r²SCAN with spin-orbit coupling gives HfRuB2 (#62) a r2SCAN+SOC band gap of 0.00 eV.
r²SCAN with spin-orbit coupling gives MgPdTe (F-43m) a r2SCAN+SOC band gap of 0.00 eV.
r²SCAN with spin-orbit coupling predicts that CdInBiTe (#65) has a r2SCAN+SOC band gap of 0.00 eV.
r²SCAN with spin-orbit coupling predicts that CdIn2SnAs4 (#82) has a r2SCAN+SOC band gap of 0.00 eV.